DFT results

| Compound | Space group | System | Theory | Remark | Result |
|---|---|---|---|---|---|
| Cr₂BiTlO₆ | Pmm2 | - | PET-OMat-S (machine-learned potential) | - | average volume per atom 14 A^3/atom |
| TiMoN | P3m1 | - | PET-OMat-S (machine-learned potential) | - | lowest optical phonon frequency at Γ (imaginary shown as negative) 169.7 1/cm |
| Al₂RuWTi | I4mm | +2% axial strain along [100] at fixed cross-section | r²SCAN | - | density of states within about 0.2 eV of the Fermi energy 0.683 states/eV per atom; uniaxial stress (tension positive) 4.773 GPa |
| ordered BaZr₀.₅Ti₀.₅O₃ | Fm-3m | +1.5% biaxial strain parallel to (001) | SCAN | - | effective mass of electrons 0.68 m_e |
| ordered Hf₀.₂₅Ti₀.₇₅O₂ | Pm | -1% biaxial strain parallel to (001) | GGA-PBEsol | - | a-axis length 5.973 Å; lattice parameter b 3.752 Å; lattice constant c 9.257 Å; mass density 3.603 g cm⁻³; ⟨dNN⟩ 1.851 Å; shortest Hf nearest-neighbour distance 1.914 Å |
| As₄Sb₂STe₈ | C2/m | - | r2SCAN+rVV10 | - | average volume per atom 29 A^3/atom |
| TaNbO5 | P21/m | -4.5% biaxial strain in the (001) plane | GGA-PBE | - | effective mass of electrons 0.38 m_e |
| ReWTaP₃ | Cm | - | WC | - | density of states within about 0.2 eV of the Fermi energy 0.407 states/eV per atom |
| anatase HfO2 | I41/amd | +0.5% biaxial strain in the (001) plane | vdW-DF | - | lowest optical phonon frequency at Γ (imaginary shown as negative) 106.8 1/cm |
| CdNi2O4 | Fd-3m | - | GGA-PBEsol | doubtful: the average over energy may be far from the value at the Fermi level itself, and can even change the other way | density of states within about 0.4 eV of the Fermi energy 0.531 states/eV per atom; spin polarization near the Fermi level 72.14 % |
| ordered Ge₀.₇₅Si₀.₂₅ | P-4m2 | +2% [001] uniaxial strain | GGA-PBE | without LO-TO splitting | highest Γ-point phonon frequency 379 1/cm |
| Sb2SSeTe | R3m | -1.5% biaxial strain in the (0001) plane | PBE+D3(BJ) | without LO-TO splitting | highest Γ-point phonon frequency 217 1/cm |